- amorphous InGaZnO4 (cooled at 270 K/ps), In atom (with a share of the trapped electrons; neighbours O at 2.04, 2.05, 2.23, 2.35 and 2.49 Å; nearest metal Ga at 3.00 Å; 2.1 Å from the defect) at an O vacancy (charge 0; the missing O was bonded to 2 In and 2 Zn; nearest metals Zn at 1.7 Å, In at 1.9 Å, In at 2.1 Å, Zn at 2.6 Å and Zn at 3.2 Å): HSE06 ΔSCF on r2SCAN geometries (remark: not checked against measurements; a learned potential made the glass) core-level In 3d binding-energy shift (relative to its element's mean in the defect-free film) 0.10 eV
- bixbyite indium oxide (space group Ia3̄), C incorporated on the O sublattice (C_O), charge +2, atom: In with 4 O at 2.05 to 2.21 Å and 1 C at 2.21 Å, 2.2 Å from the defect: PBEsol ΔSCF on r2SCAN geometries (remark: such values missed their lab check, which had only other elements) core-level In 3d binding-energy shift (relative to the same site in the perfect crystal) 0.90 eV, core-level In 3d binding-energy shift (relative to the mean over In's sites in the perfect crystal) 0.87 eV
- a-InGaO (In:Ga = 1:1), In atom (neighbours O at 2.03, 2.07, 2.09, 2.16 and 2.25 Å; nearest metal In at 3.15 Å; 2.83 Å from the defect) at interstitial H (charge +1; as a hydroxyl; nearest metals In at 2.6 Å, Ga at 2.8 Å, In at 2.8 Å, Ga at 3.0 Å and Ga at 3.0 Å): HSE06 ΔSCF on r2SCAN geometries (remark: not checked against measurements; a learned potential made the glass; without the cell's charged background, about 0.2 eV higher per unit of positive charge) core-level In 3d binding-energy shift (relative to its element's mean in the defect-free film) 0.46 eV
- In-Ga-Zn oxide (amorphous, 3:1:2 metal atomic ratio), metal with a share of the trapped electrons at interstitial H (charge -1; with two electrons trapped on metals): r2SCAN ΔSCF (remark: not checked against measurements; a learned potential made the glass; without the cell's charged background, about 0.2 eV higher per unit of positive charge; most sites may ionize in a larger cell; some sites aren't minima in HSE06; some sites include a lasting rearrangement of the glass; most sites are probably less stable than at charge +1) core-level In 3d binding-energy shift (relative to its element's mean in the defect-free film, mean over 28 sites where that is In) -0.42 eV, core-level In 3d binding-energy shift (relative to its element's mean in the defect-free film, lowest of 28 sites where that is In) -1.15 eV, core-level In 3d binding-energy shift (relative to its element's mean in the defect-free film, highest of 28 sites where that is In) 0.01 eV, core-level In 3d binding-energy shift (relative to its element's mean in the defect-free film, mean over the 10 sites where it's bonded to 3 O) -0.46 eV, core-level In 3d binding-energy shift (relative to its element's mean in the defect-free film, mean over the 12 sites where it's bonded to 4 O) -0.38 eV, core-level In 3d binding-energy shift (relative to its element's mean in the defect-free film, mean over the 6 sites where it's bonded to 5 O) -0.44 eV
- amorphous In-Ga-Zn oxide (In:Ga:Zn = 2:2:1), In atom (neighbours O at 2.12, 2.15, 2.19, 2.20, 2.22 and 2.35 Å; nearest metal Zn at 2.92 Å), defect-free, quenched sample 3: LAK ΔSCF on r2SCAN geometries (remark: not checked against measurements; a learned potential made the glass) core-level In 3d binding-energy shift (relative to its element's mean in the defect-free film) -0.27 eV
- In-Ga-Zn oxide (amorphous, 2:3:1 metal atomic ratio), In atom (neighbours O at 2.07, 2.10, 2.13, 2.15, 2.27 and 2.53 Å; nearest metal Zn at 3.10 Å), defect-free quenched configuration #1: HSE06 ΔSCF on r2SCAN geometries (remark: not checked against measurements; a learned potential made the glass) core-level In 3d binding-energy shift (relative to its element's mean in the defect-free film) -0.50 eV
- In-Ga-Zn oxide (amorphous, 5:1:6 metal atomic ratio), In atom (with a share of the trapped electrons; neighbours O at 2.16, 2.23 and 2.25 Å; nearest metal Zn at 2.83 Å; 2.78 Å from the defect) at interstitial H (charge -1; as a hydroxyl; nearest metals Zn at 2.4 Å, Ga at 2.5 Å, Zn at 2.6 Å, In at 2.8 Å and In at 3.0 Å): r2SCAN ΔSCF (remark: not checked against measurements; a learned potential made the glass; it may ionize in a larger cell; metals trap two of the electrons, and in HSE06 such forms are almost never as stable as charge +1; without the cell's charged background, about 0.2 eV higher per unit of positive charge) core-level In 3d binding-energy shift (relative to its element's mean in the defect-free film) -0.43 eV